Calculations on a GaTe/ZrS$_3$ van der Waals heterostructure with r2SCAN+rVV10 yield an areal binding energy of 14.3 meV/Å², an interface spacing of 3.63 Å and an interface dipole of -0.0789 eV.